Computed values

amorphous InGaZnO4, In atom (bonded to 6 O; 3.76 Å from the defect) at interstitial H (charge +1; as a hydroxyl; nearest metals Ga at 2.4 Å, Ga at 2.5 Å, Zn at 2.7 Å, Ga at 3.0 Å and Ga at 3.1 Å) by LAK on r²SCAN geometries (remark: such values missed their lab check, which had only other elements; a learned potential made the glass) => ¹¹⁵In nuclear quadrupole coupling constant (C_Q) 279 MHz
monoclinic HfO2 (P21/c), Pb on Hf's site, net spin 0 μB at charge 0 and 1 μB at charge -1 by DD-r²SCAN (remark: one charge is never the lowest (negative U); such values missed their lab check) => reorganisation energy λ for q = 0, starting at the q = -1 equilibrium geometry 1.21 eV, dimensionless Huang–Rhys coupling constant S for the defect relaxing in charge state 0 from its charge -1 geometry 21, ħω_eff, charge state q = 0, along the 0/-1 configuration coordinate 52 meV, reorganisation energy λ for q = -1, starting at the q = 0 equilibrium geometry 1.25 eV, dimensionless Huang–Rhys coupling constant S for the defect relaxing in charge state -1 from its charge 0 geometry 24, ħω_eff, charge state q = -1, along the 0/-1 configuration coordinate 48 meV